Calculated properties

* clean (10-10) surface of Al0.5Ga0.5N, reaction Ga(CH3)3(g) → Ga(CH3)2* + CH3* (dissociative adsorption; Ga(CH3)2 goes to the N atom and CH3 to the Ga atom) at two bonded surface atoms (bare Ga and bare N), A = 1.27 nm² per surface cell: rev-vdW-DF2//r2SCAN+rVV10 (remark: not checked against measurements; one random arrangement of the alloy) binding energy before reaction (negative if bound) -1.67 eV, overall reaction energy, from the separated reactants to the product -2.39 eV
* α-cristobalite SiO2(101) with 4.9 single silanols per nm², band of the bend of OH bonded to Hf and Si (one mode per cell) at the reacting site after the step O-HfBr3* + H2S → O-HfBr2(SH)* + HBr (earlier: HfBr4 binds at O-H and loses Br as HBr), 1.6 nm² cell: PBEsol (remark: not checked against measurements; the product may have lower forms; rough, from few k-points) infrared band strength per cell, summed over the two in-plane axes 120 km/mol
* Pt at the Mo(110)/TiN(111) coincidence interface with Ti-terminated TiN, most compressed Mo site, solute density 1/0.98 nm⁻², coincidence cell 14:13, twist 0.8°, ε(TiN) = 0.2%, -2.7%: r2SCAN (remark: not checked against measurements; an idealized interface, with no sites tried inside the TiN) energy change on moving the solute from a substitutional site in bulk Mo to the segregation site -0.04 eV
* BaF2(111), ligand transfer F* + AlCl(CH3)2 → CH3* + AlFCl(CH3), which hands CH3 to a top Ba atom (originally bonded to 7 F), 1.48 nm² cell: r2SCAN+rVV10 (remark: not checked against measurements) initial-state adsorption energy E_ads (negative values indicate binding) -2.17 eV, reaction energy ΔE = E(separated products) − E(separated reactants) 1.17 eV, ΔE from separated reactants to adsorbed products, prior to desorption -1.27 eV, reaction energy of the product desorption step 2.43 eV
* monoclinic ZrO2 (P21/c), Ge on Zr's site next to a vacancy of O, charge +1, spin 1/2, on the O site with 3 Zr at a mean 2.09 Å, about C1 symmetry, nucleus: Zr with 7 O at 2.06 to 2.28 Å, 3.72 Å from the atom with the most spin: PBEsol on HSE06 geometries (remark: this charge is never the stable one; the isotropic part lacks core polarization) axial hyperfine parameter b of ⁹¹Zr (defined by A∥ = a + 2b) -0.80 MHz
* an extra K atom in amorphous MoN, relaxed from the largest voids, mean over sites: r2SCAN (remark: a learned potential made the glass) Bader effective charge of K at its stable site, positive for electron loss 0.70 e, V_Bader(K) at the energy minimum 14.0 Å^3, K magmom, relaxed site 0 Bohr magnetons, relaxed NN distance around K 2.42 angstrom
* reaction Ru(cymene)(chd)* → Ru(chd)* + cymene* on Ru(0001) precovered with 5.7 NH per nm², 1.59 nm² cell, chd: 1,3-cyclohexadiene, cymene: p-cymene: harmonic transition-state theory on optB88-vdW//rev-vdW-DF2 (remark: the same calculation in rev-vdW-DF2 missed its lab check on clean surfaces' barriers; the path may rise further; only an estimate, as no saddle converged; may be too fast, as any rise to the separated fragments isn't counted) log10(k1/s⁻¹), forward step, T = 200 °C 1.1, log10(k1/s⁻¹), forward step, T = 300 °C 3.0, log10(k1/s⁻¹), forward step, T = 400 °C 4.3
* zinc-blende ZnS (F-43m), interstitial Ti, with the pure elements as reservoirs: rev-vdW-DF2 with HSE06 band edges (remark: a lower state may be missing; not checked against measurements) formation energy (EF = Eg/2) 1.97 eV, preferred defect charge q with the electron chemical potential at mid-gap 2 e
* W substituting for Al at the Σ3 (112)[1-10] symmetric tilt grain boundary in L12 Al3Sc, 0.61 solute atoms per nm²: LAK + Landauer transport (remark: the same calculation in r2SCAN missed its lab check on pure metals' clean boundaries; may not be converged) impurity-induced excess boundary resistance (resistance × area) -0.040 fΩ m², RA 1.74 fΩ m², mean electron reflectivity 49.4 %, G/A (Landauer) 0.2841 ×10¹⁵ S/m²
* CuAu-I ordered InGaAs2, substitutional palladium on the gallium site, In and Ga in alternate (001) planes (the real alloy is mostly random), charge +1, atom: As with 1 Pd at 2.47 Å, 1 Ga at 2.49 Å and 2 In at 2.64 to 2.65 Å, 2.5 Å from the defect: r2SCAN ground-state Bader charge of As -0.44 e
* corundum (Al2O3), substitutional zirconium on the aluminum site, charge state q = 0, spin S = 1/2, defect density 1×10²⁰ cm⁻³: r2SCAN + T-matrix and Boltzmann transport (remark: this method missed its lab check; leaves out scattering by the defect's spin or reorientation) avg. phonon-defect scattering rate (ΔIFC only, f = 2 THz) 1.4 ns⁻¹, avg. phonon-defect scattering rate (ΔIFC only, f = 3 THz) 8.2 ns⁻¹, avg. phonon-defect scattering rate (ΔIFC only, f = 4 THz) 32 ns⁻¹, avg. phonon-defect scattering rate (ΔIFC only, f = 6 THz) 180 ns⁻¹, avg. phonon-defect scattering rate (ΔIFC only, f = 8 THz) 140 ns⁻¹, avg. phonon-defect scattering rate (ΔIFC only, f = 12 THz) 140 ns⁻¹
* cubic Y2O3, substitutional zirconium on the yttrium site complexed with interstitial oxygen, charge 0, spin 1/2, on the Y site with 6 O at a mean 2.28 Å, about C1 symmetry, nucleus: O with 4 Y at 2.23 to 2.32 Å, 2.82 Å from the atom with the most spin: HSE06 (remark: this charge is never the stable one) p-projected spin magnetization within the atom's PAW sphere 0.023 electrons
* O vacancy with added H and F near the interface of monoclinic HfO2(001) on amorphous SiO2, 0.2 Å from interface 1 in m-HfO2: HSE06 (remark: one site in one model) total spin magnetisation in charge state 0 0.00 Bohr magnetons
* 1L-SiS in the SnS-type phase, in a form that is relaxed from a start with the two planes slid opposite ways, and the metals close together between the chalcogens, on the polar form's lattice: r2SCAN+rVV10 (remark: not checked against measurements; the gap closes away from the polar form, so it's sensitive to the k-mesh; the gap closes, so it's sensitive to the k-mesh) energy measured from that of the polar phase -427.31 meV per 4-atom cell
* Si0.5Ge0.5(100)-(2×1), with one Cl on each dimer atom, one impact of a neutral 25 eV Kr atom, incident along the normal, on a line that passes 0.53 Å from Cl 2.0 Å above the top and 1.22 Å from Ge at the top, slab at 0 K, depths below the host's highest atom, negative above it: r2SCAN molecular dynamics (remark: one trajectory, not a mean) depth of the incident particle at 61.5 fs -2.75 angstrom, depth of the incident particle at 82.9 fs -2.59 angstrom, depth of the incident particle at 187 fs -2.51 angstrom, depth of the incident particle at 313 fs -2.99 angstrom, depth of the incident particle at 397 fs -3.82 angstrom, depth of the incident particle at 523 fs -5.70 angstrom
* excess Ni atom in non-crystalline TiSi2O6, total charge +2, EF halfway between the band edges, sample mean over cells with the metal at each cell's lowest-energy site: PBEsol on r2SCAN geometries (remark: not checked against measurements; a learned potential made the glass; the glass settled further in some cells) heat of solution relative to bulk Ni 1.60 eV, solution energy relative to a free nickel atom -3.86 eV
* Ga1 N1, substitutional phosphorus on the nitrogen site complexed with interstitial nitrogen, charge 0, spin 1/2, about Cs symmetry, nucleus: Ga with 4 N at 1.93 to 1.96 Å, 5.07 Å from the atom with the most spin, mean of 2 alike: HSE06 (remark: the isotropic part lacks core polarization) isotropic hyperfine parameter a(⁶⁹Ga) 23.8 MHz, b(⁶⁹Ga) (axial hf term, A∥ = a + 2b) 1.93 MHz
* amorphous porous organosilicate (SiCOH) with a 2:3 molar ratio of methyl groups to silicon (Si27C18O45H54 structural model), reaction Si-O + H2S → Si-SH + H-O of one molecule with one Si-O bond, at one 1.63 Å bond picked for a low transition state, with the attacked Si bonded to 3 O and 1 C, and the leaving O to 2 Si at an angle of 144° to the bond, before the molecule comes: r2SCAN+rVV10 (remark: the glass is a bond-switching model) QTAIM charge of the attacked Si center 3.16 e, net atomic charge of the leaving O from Bader analysis -1.65 e
* interstitial H near the Al2SiO5/GaN(0001) interface, Ga-face (0001) GaN against a-Al2SiO5, interface 1, 5.0 Å into the amorphous side, neighbours 1 O (charge +1) or 1 Si (charge -1): HISS (remark: one site in one model; the same calculation in HSE06 missed its lab check) E(+1/-1) − EV, with EV of GaN 3.72 eV
* amorphous mixed oxide of indium, gallium and zinc in the atomic proportions 4:1:1, O atom (bonded to 3 In and 1 Zn; 3.98 Å from the defect) at interstitial H (charge -1; as a hydroxyl; nearest metals Ga at 2.5 Å, Ga at 2.5 Å, In at 2.6 Å, In at 2.7 Å and In at 2.8 Å): r2SCAN (remark: such values missed their lab check; a learned potential made the glass; the structure isn't a minimum in HSE06; metals trap two of the electrons, and in HSE06 such forms are almost never as stable as charge +1) NQCC C_Q for ¹⁷O -2.08 MHz, asymmetry parameter η of the electric field gradient tensor 0.37
* the gas-phase protolysis MoO2F2 + (CH3)2NNH2 → MoO2(CH3N(CH3)NH)F + HF: ωB97X-D3(BJ) Mo-N bond length in the first product (bond formed by the reaction) 2.00 angstrom, Mayer's bond order for the new molybdenum-nitrogen bond in the first-listed product 1.28, Hirshfeld stockholder charge on the first product's molybdenum atom 0.93 e, distance between the newly bonded H and F atoms in the second product 0.93 angstrom, H–F Mayer bond order in the second product (new bond) 0.97
* Li/Al co-substituted ZnO in the layered hexagonal phase, kept flat, with cation-site fractions of 8.33% and 8.33%, respectively, zero external stress, random alloy modelled by one Zn40Li4Al4O48 SQS: r2SCAN+rVV10 (remark: not checked against measurements) energy relative to the wurtzite phase 66.2 meV per formula unit
* O vacancy with added H and F near the interface of orthorhombic Hf0.5Zr0.5O2(100) on amorphous SiO2, 0.7 Å beyond interface 1, inside orthorhombic Hf0.5Zr0.5O2: HISS (remark: one site in one model; a metastable level in HSE06; its depth differs with its charge; the same calculation in HSE06 missed its lab check) CTL (+1/0) relative to the o-Hf0.5Zr0.5O2 VBM 3.90 eV, CTL (0/-1) relative to the o-Hf0.5Zr0.5O2 VBM 5.90 eV
* aqueous [TeO2F(OH)]²⁻, seesaw, singlet: ωB97M-V/SMD//B3LYP-D4 with no outer waters E(HOMO) -8.892 eV, E_LUMO (possibly a diffuse state) 0.974 eV, continuum solvation energy -958.0 kJ/mol, dipole moment relative to the centre of mass 7.29 D